DFT results

With r2SCAN+rVV10, we obtain for Cd1 S1 Te4 Zn4 in I4̄, #82 a shear modulus μ of 24 GPa and a Young's modulus E of 62 GPa.
Calculations on V5SiC2 in I4/mcm with PBEsol yield a shear modulus μ of 186 GPa and a Young's modulus E of 451 GPa.
With r2SCAN+rVV10, we obtain for Sb4Se3 in R-3m a shear modulus μ of 21 GPa and a Young's modulus E of 54 GPa.
With r2SCAN, we obtain for Ir3 P1 Sm1 in I4mm, #107 a shear modulus μ of 83 GPa and a Young's modulus E of 222 GPa.
With r2SCAN, we obtain for Fe7Ni5 in P4/mmm a shear modulus μ of 37 GPa and a Young's modulus E of 103 GPa.
With r2SCAN, we obtain for Al1 Ge1 Mo1 in Fdd2, #43 a shear modulus μ of 108 GPa and a Young's modulus E of 269 GPa.
Calculations on Hf4BN3 in Pm-3m with r2SCAN+rVV10 yield a shear modulus μ of 182 GPa and a Young's modulus E of 441 GPa.
With r2SCAN, we obtain for Ga1 Hf2 Si1 in P2₁/m, #11 a shear modulus μ of 91 GPa and a Young's modulus E of 225 GPa.
Calculations on InHf6N3 in P21/m with r2SCAN yield a shear modulus μ of 83 GPa and a Young's modulus E of 213 GPa.
With LDA, we obtain for Ag1 Mg1 in Pm3̄m, #221 a shear modulus μ of 34 GPa and a Young's modulus E of 89 GPa.
With r2SCAN+rVV10, we obtain for F2 O1 Sr2 in P4₂/mcm, #132 a shear modulus μ of 16 GPa and a Young's modulus E of 43 GPa.
With r2SCAN, we obtain for Al1 Fe14 Si1 in P4/mmm, #123 a shear modulus μ of 69 GPa and a Young's modulus E of 182 GPa.
Calculations on LiFeTiO4 in Imma with r2SCAN+U yield a shear modulus μ of 74 GPa and a Young's modulus E of 187 GPa.
Calculations on Pd1 Ta1 in P4/nmm, #129 with PBEsol yield a shear modulus μ of 74 GPa and a Young's modulus E of 200 GPa.
With r2SCAN+rVV10, we obtain for Ga2AlAsSe3 in Cm a shear modulus μ of 31 GPa and a Young's modulus E of 77 GPa.
Calculations on N5 Tm4 Zr1 in I4/m, #87 with r2SCAN yield a shear modulus μ of 157 GPa and a Young's modulus E of 375 GPa.
Calculations on Ag8 Ga7 Mn1 O16 in C2/m, #12 with r2SCAN yield a shear modulus μ of 46 GPa and a Young's modulus E of 125 GPa.
With r2SCAN, we obtain for SrBi2Te4 in R-3m a shear modulus μ of 14 GPa and a Young's modulus E of 35 GPa.
Calculations on Cs2 P2 Si1 in Ibam, #72 with r2SCAN yield a shear modulus μ of 8 GPa and a Young's modulus E of 22 GPa.
Calculations on Co3 Ru4 in R3̄m, #166 with r2SCAN yield a shear modulus μ of 137 GPa and a Young's modulus E of 351 GPa.
With r2SCAN+rVV10, we obtain for Cl1 O2 Sb1 Sr1 in Cmcm, #63 a shear modulus μ of 31 GPa and a Young's modulus E of 80 GPa.
With r2SCAN+rVV10, we obtain for RbAs in P212121 a shear modulus μ of 8 GPa and a Young's modulus E of 22 GPa.
With r2SCAN+rVV10, we obtain for beta-Al2Te3 in P21/c a shear modulus μ of 11 GPa and a Young's modulus E of 27 GPa.
Calculations on Al2Ti7O15 in C2/m with r2SCAN yield a shear modulus μ of 95 GPa and a Young's modulus E of 249 GPa.
With r2SCAN, we obtain for C1 Cl1 Gd1 N2 in P2₁/m, #11 a shear modulus μ of 41 GPa and a Young's modulus E of 106 GPa.
With r2SCAN+U, we obtain for tetragonal spinel manganese orthotitanate a shear modulus μ of 55 GPa and a Young's modulus E of 147 GPa.
Calculations on Al1 Hf1 Mo1 in Amm2, #38 with r2SCAN yield a shear modulus μ of 71 GPa and a Young's modulus E of 186 GPa.
Calculations on Ti2TaTl in Cmcm with r2SCAN yield a shear modulus μ of 54 GPa and a Young's modulus E of 143 GPa.
With r2SCAN, we obtain for Cs1 N2 W1 in Fd3̄m, #227 a shear modulus μ of 29 GPa and a Young's modulus E of 81 GPa.
With r2SCAN, we obtain for Sr2CdO3 in C2/c a shear modulus μ of 30 GPa and a Young's modulus E of 78 GPa.
Calculations on Hf2 In1 Mo1 in Fm3̄m, #225 with r2SCAN+rVV10 yield a shear modulus μ of 45 GPa and a Young's modulus E of 123 GPa.
With r2SCAN+rVV10, we obtain for Cu1 Nb2 Te4 in P2₁/m, #11 a shear modulus μ of 34 GPa and a Young's modulus E of 87 GPa.